Calculated properties

Formula  System  Theory  Remark  Absolute height of the 1st of 3 peaks in the oxygen K-edge absorption spectrum [Mb]  X-ray absorption cross-section σ at the 2nd of 3 O K-edge peaks [Mb]  O K-edge absorption cross section at the 3rd of 3 peaks [Mb]
amorphous InGaZnO₄  O atom (neighbours Zn at 2.02 Å (which has 4 O), In at 2.05 Å (5 O), In at 2.25 Å (5 O), In at 2.34 Å (6 O)), defect-free, quenched sample 5, 1 eV broadening, energy scale calibrated to ZnO's measured peak  LAK with a full core hole on r2SCAN geometries  not checked against measurements; a learned potential made the glass  1.11  0.76  0.42